Simulation summary

| Crystal | Space group | Method | ΔH_f [eV/atom] | lab value |
|---|---|---|---|---|
| AsTeSe | P21/c | HSE06+D3 | 0.0 | - |
| monazite-type SrSeO₄ | - | HSE06+D3 | -1.8 | formation enthalpy = -1143 kJ/mol (298 K) |